DFT results

HSE06 hybrid DFT gives CrTiO5 (C2/c) a computed bandgap of 2.85 eV.
HSE06 hybrid DFT predicts that ordered Sr0.5Ca0.5O (R-3m) has a computed bandgap of 4.94 eV.
HSE06 hybrid DFT gives lanarkite-type O5Pb2Se a computed bandgap of 3.64 eV.
r2SCAN+rVV10 predicts that the (010) Ba2C6Th surface (Cmmm) has a work function Φ of 2.24 eV.
VASP (PBE+U) predicts that the Be point defect in the Al18Ga18N36 host has a defect level position above E_v of 0.8545 eV, an activation energy for hole capture of 0.00398 eV, a log10(c_p) of -4.73 cm³/s and a DLTS peak position of 342 K.
HSE06+D3 predicts that KLiNb2O6 (R3) has a computed smallest direct gap of 4.44 eV, a mass per unit volume of 4.55 g/cm^3 and an energy relative to the most stable decomposition products of 68 meV atom⁻¹.
r2SCAN+rVV10 gives NiO4Pd (P2/c) an E_form of -0.68 eV per atom.
r2SCAN+rVV10 gives antiperovskite La3InO (Pm-3m) an E_form of -1.63 eV per atom.